First-principles data

## CuAlF6 [No. 147]
DFT (PBEsol) results
remark: doubtful
highest spin moment of any atom: 0.950 Bohr magnetons

## Ag7Sn [No. 69]
HSE06 hybrid DFT results
DOS near EF (about ±0.2 eV): 0.235 states/eV per atom

## Ti2TaVN2 [No. 99], -1.5% biaxial strain in (100), no Poisson relaxation
r2SCAN meta-GGA results
R(589 nm): 54.60 %
real refractive index (589 nm): 2.843
extinction coefficient κ (λ = 589 nm): 3.206
real refractive index (193 nm): 1.790
extinction coefficient κ (λ = 193 nm): 2.368

## Zn6SSe2Te3 [No. 6], biaxial ε∥ = -1.5%, (001) plane
DFT (PBEsol) results
me*: 0.10 m0

## AgIn5 [No. 140]
SevenNet-l3i5 (machine-learned potential) results
remark: without LO-TO splitting
ω_max(Γ): 104 cm-1

## A15 Mo3Si [Pm-3n], +3% biaxial strain in the (001) plane
r2SCAN meta-GGA results
DOS near EF (about ±0.2 eV): 0.494 states/eV per atom
strain-induced change in total energy: 41.44 meV atom⁻¹
direction-averaged in-plane stress σip (positive for tension): 14.62 GPa

## B5Al3PSb7 [Pmm2], -1.6% uniaxial strain along [100]
HSE06 hybrid DFT results
calculated band gap: 0.00 eV

## CuCo2Al3 [No. 139]
EAM (force field) results
lowest Γ-point phonon frequency excluding acoustic modes (imaginary reported as negative): 63.50 cm-1